Calculated properties

(100) boundary between ferroelectric domains with polarizations 180° apart in tetragonal KNbO3, at -3% biaxial strain perpendicular to the polar axis | r2SCAN+rVV10 (remark: this method missed its lab check) | δ_DW (2ξ of tanh profile): 2.0 Å
Si_ad on Si-terminated C40-TaSi2(10-10), as-cleaved surface cell kept, top atoms shifted to the lowest minimum found | RPBE + transition-state theory with r2SCAN vibrations (remark: the same calculation in r2SCAN missed its lab check on pure metals' adatoms; its lowest form is Si vacancy plus 2 × Si adatom; a lower path may exist; this form of the face wouldn't be stable in equilibrium) | log10 of the defect diffusion coefficient in cm²/s at 300 °C perpendicular to [010]: -12.2
gaseous Se(OMe)2⁺, doublet, cation of: dimethoxoselenium | ωB97X-D3(BJ) | Hirshfeld partial charge on selenium: 0.70 e | minimum Hirshfeld charge of any OMe ligand: 0.14 e | most positive Hirshfeld (stockholder) charge on a coordinated methoxy group: 0.15 e | unpaired spin population on selenium from Hirshfeld analysis: 0.63 | min. Hirshfeld spin population of one OCH3 group: 0.17 | highest sum of Hirshfeld atomic spin populations over one methoxido ligand: 0.19
HN(CH3)2 adspecies on the Si termination of CoSi2(111) | rev-vdW-DF2 | zero-point energy change on adsorption (ΔZPE): 0.08 eV | net charge of the adsorbed species by Bader analysis: -0.01 e | ΔΦ upon adsorption (1 adsorbate per 1.12 nm²): -1.19 eV | highest-frequency harmonic mode of the adsorbate: 3285 1/cm
amorphous In-Zn-O with In:Zn = 1:1, O atom (bonded to 1 In and 3 Zn at 1.95 to 2.48 Å), pristine, quenched model 4 | r²SCAN (remark: such values missed their lab check; a learned potential made the glass; the sign means little, as η is near 1) | ¹⁷O NMR quadrupolar coupling parameter C_Q: 4.19 MHz | asymmetry parameter η of the electric field gradient tensor: 0.97
a free-standing (100) film of 6 cation layers cut from polar orthorhombic (Pca21) ZrO2, polar axis c, with 1 × (O added as a peroxide) on each face per 26 Å² cell | r2SCAN+rVV10 (remark: not checked against measurements; it may have no barrier to the lower form; only metastable; the k-mesh can miss a band edge) | IP (average of both sides): 7.29 eV | average electron affinity (EA) of the top and bottom surfaces: 3.25 eV | calculated electronic band gap (counting any surface states): 4.0 eV
amorphous In-Ga-Zn-O (In:Ga:Zn = 5:1:3), Zn atom (bonded to 5 O; 2.90 Å from the defect) at an O vacancy holding one H (charge +1; as H on metal; the missing O was bonded to 3 In and 1 Zn; nearest metals In at 2.0 Å, In at 2.4 Å, In at 2.5 Å, Zn at 2.9 Å and In at 3.4 Å) | r²SCAN (remark: not checked against measurements; a learned potential made the glass; the structure isn't a minimum in HSE06; without the cell's charged background, about 0.2 eV higher per unit of positive charge; with the core hole its sign may differ) | initial-state contribution to the Zn 1s binding energy shift from the average over Zn atoms in the defect-free film: -0.03 eV | Zn 1s binding energy shift in the initial-state approximation, relative to the same atom without the defect: 0.18 eV
α-Al2O3 in R-3c, Fe on Al's site, charge -1, spin 2, about C1 symmetry, nucleus: Al with 6 O at 1.86 to 1.98 Å, 3.43 Å from the atom with the most spin | r2SCAN on HSE06 geometries (remark: the isotropic part lacks core polarization) | ²⁷Al isotropic hyperfine coupling constant: 2.03 MHz | ²⁷Al dipolar hyperfine coupling b (A_∥ = a_iso + 2b): 0.61 MHz
diamond cubic silicon in Fd-3m, Nb at an interstitial site (Nb_i), charge +1, spin 1, about C3v symmetry, nucleus: Si with 4 Si at 2.33 to 2.44 Å and 1 Nb at 2.49 Å, 2.49 Å from the atom with the most spin, mean of 3 alike | DD-PBE0 on HSE06 geometries (remark: sensitive to the k-mesh; the isotropic part lacks core polarization) | isotropic part of the ²⁹Si hyperfine tensor: 7.54 MHz | anisotropic HF interaction constant b for ²⁹Si (defined by A∥ = a + 2b): 0.83 MHz
amorphous Si30B8O72 (borosilicate glass, 4 B : 15 Si), one H2 molecule, diffusion bottleneck of a single cell, in an Si6B2O8 ring, centered 2.05 Å from the closest atom of the guest-free glass, closest contact d(H–O) = 2.11 Å | rev-vdW-DF2 on r2SCAN+rVV10 geometries (remark: not checked against measurements; the glass is a bond-switching model) | E_TS − E_gas for permeation (TS: highest point of the easiest path through the glass, gas: free-gas reference state): 0.45 eV | diffusion barrier (highest point on the lowest-barrier path through the glass, relative to the lowest-energy site): 0.60 eV
(2×1)-reconstructed Si0.5Ge0.5(100) with each dimer atom capped by a single H, C atom (in CF2; bonded to 2 F, and to Si and Ge of the surface) of reacted CF2 (inserted into a surface Ge-Si bond), coverage 0.82 × 10¹⁴ cm⁻² | PBEsol ΔSCF on r2SCAN+rVV10 geometries (remark: not checked against measurements; one random arrangement of the alloy; other products may be lower) | C 1s XPS peak shift in binding energy, referenced to C with 2 bonded F neighbours in CF2 vapour: -5.95 eV
zinc blende gallium antimonide, Ge dopant on a Ga site (Ge_Ga), defect charge +1, concentration 1e20 cm⁻³, carrier-phonon scattering not included | HSE06 (partly with r2SCAN force constants) + T-matrix and Boltzmann transport (remark: the same calculation in r2SCAN missed its lab check on dopants that give free carriers; the change in the bonds probably reaches beyond the atoms calculated) | κ_L (300 K, defect mass perturbation only): 40.8 W m-1 K-1